Li_In in Li2In2SiSe6 (space group Cc) (4a site at (0.34, 0.07, 0.01)) was studied in r2SCAN+rVV10 with HSE06 band edges (remark: further charges may be stable), where its (1−/2−) charge transition level above the VBM equals 1.14 eV and its (1−/2−) charge transition level below the CBM equals 1.32 eV.
Tm_Cd in tetragonal Cu2CdGeSe4 was studied in r2SCAN with HSE06 band edges (remark: 4f levels left out), where its (1+/0) charge transition level above the VBM equals 0.84 eV and its (1+/0) charge transition level below the CBM equals 0.01 eV.
Within r2SCAN with HSE06 band edges, Ce-site Fe in ceria (CeO$_2$) (remark: further charges may be stable) is found to have a (0/1−) charge transition level above the VBM of 1.42 eV, a (0/1−) charge transition level below the CBM of 2.09 eV, a (1−/2−) charge transition level above the VBM of 2.69 eV and a (1−/2−) charge transition level below the CBM of 0.82 eV.
V_As in Sr3As4 (space group Fdd2) (Wyckoff 16b, (x, y, z) = (0.09, 0.33, 0.48)) was studied in DFT-HSE06 (remark: further charges may be stable), where its (1+/0) charge transition level above the VBM equals 1.12 eV and its (1+/0) charge transition level below the CBM equals 0.03 eV.
Within DD-RSH-CAM, V_O in TeO2 (space group Fdd2) (remark: further charges may be stable) is found to have a (2+/1+) charge transition level above the VBM of 2.42 eV, a (2+/1+) charge transition level below the CBM of 3.07 eV, a (1+/0) charge transition level above the VBM of 2.58 eV and a (1+/0) charge transition level below the CBM of 2.91 eV.
Within DFT-HSE06, V_S in GeSb4S7 (space group P21/m) (2e site (0.54, 0.25, 0.32)) (remark: further charges may be stable) is found to have a (2+/2−) charge transition level above the VBM of 1.07 eV and a (2+/2−) charge transition level below the CBM of 0.56 eV.
Within DFT-HSE06, the Si_Al-V_N complex in wurtzite AlN (remark: Si_Al–v_N(+4) may not be converged) is found to have a (4+/2+) charge transition level above the VBM of 0.53 eV and a (4+/2+) charge transition level below the CBM of 5.07 eV.
V_Ga in Sr2GaNbO6 (space group I4/m) was studied in r2SCAN with HSE06 band edges, where its (1+/3−) charge transition level above the VBM equals 1.27 eV and its (1+/3−) charge transition level below the CBM equals 3.69 eV.